Computed values

GeSi2N4 [P21/m, No. 11], +2% biaxial strain in the (001) plane, other dimensions held / GFN1-xTB (tight binding) / m_e* 1.00 mₑ
CdInGaSe4 [I-4, No. 82] / GGA-PBEsol / m_e* 0.11 mₑ
GeSi2C3 [P63mc, No. 186], -1.6% biaxial strain in the (11-20) plane / GLLB-SC / m_e* 0.43 mₑ
antimony trisulfide (Sb2S3) [C2/m, No. 12], -4.5% uniaxial strain along [100], other dimensions held / PBE+D3(BJ) / m_e* 0.23 mₑ
In2Al3P2As3 [R3m], -1.5% biaxial strain in the (11-20) plane, other dimensions held / RPBE / m_e* 0.10 mₑ
Pb2MoWO8 [I-4, No. 82] / GLLB-SC / m_e* 1.63 mₑ
Sr2ZrSnO6 [I4/m, No. 87], -2% biaxial strain in the (110) plane / GGA-PBEsol (remark: doubtful) / m_e* 0.55 mₑ
Ga6InN7 [R-3m, No. 166], at 6 GPa / GGA-PBEsol / m_e* 0.23 mₑ
Mg4TeO7 [F-43m, No. 216], -2.4% biaxial strain in the (001) plane / GGA-PBEsol / m_e* 0.29 mₑ
hafnium germanate (HfGeO4) [P-4m2, No. 115], on the lattice of HfSnO4 / GGA-PBEsol / m_e* 0.17 mₑ
CdZn3Te4 [P3m1, No. 156], -1.2% biaxial strain in the (0001) plane / r²SCAN / m_e* 0.12 mₑ
In2GaAl3N6 [Cm, No. 8], -2.25% biaxial strain in the (001) plane / GGA-PBEsol / m_e* 0.21 mₑ
aluminum vanadate (AlVO4) [P-421m, No. 113] / GGA-PBEsol / m_e* 1.44 mₑ
MgCdZnO3 [Cm, No. 8] / GGA-PBE / m_e* 0.18 mₑ
Ba3HfTi2O9 [Amm2, No. 38], +1% uniaxial strain along [001] / rSCAN / m_e* 0.96 mₑ
GaAl2BN4 [P3m1, No. 156] / GGA-PBE / m_e* 0.34 mₑ